Simulation summary

Crystal, Space group, Case, Functional, Remark, Result
C5 Hf3 Nb3, "Cm, No. 8", -1% (100) biaxial strain, DFT-PBE, -, DOS near EF (about ±0.4 eV) 0.289 states/eV per atom; energy relative to the unstrained structure 3.638 meV atom⁻¹; average in-plane stress (tensile positive) -4.579 GPa
wurtzite BeO, P63mc, +1% uniaxial strain along [11-20], MACE-MPA-0 (machine-learned potential), -, energy relative to the unstrained structure 0.719 meV atom⁻¹; longitudinal stress in uniaxial tension (+) or compression (−) 3.225 GPa
F3 Fe2 O3 V1, "Pmn2₁, No. 31", -, PBE+U, -, mean atomic volume 11.8 Å^3/atom
Ge1 O6 Si2, "C222, No. 21", -1% strain applied along the [100] axis, DFT (r2SCAN), -, average electron effective mass 0.53 m₀
Co3Ni4Fe, P2/m, -, WC, -, DOS near EF (about ±0.2 eV) 1.132 states/eV per atom; spin polarization ratio near the Fermi energy -70.56 %; largest on-site spin moment 2.662 Bohr magnetons
As1 Ca1 Na1 O4, "Pnma, No. 62", +4.5% (001) biaxial strain, B3LYP, -, "calculated direct gap Eg,dir 5.557 eV"
Pt2 S2 Se4 Ti1, -, "2D sheet, uniaxially strained by -2% along a shortest lattice vector", DFT (r2SCAN), doubtful, electron affinity 4.94 eV
Ga5AlP4As2, Cm, -, DFT-PBE, -, average electron effective mass 0.13 m₀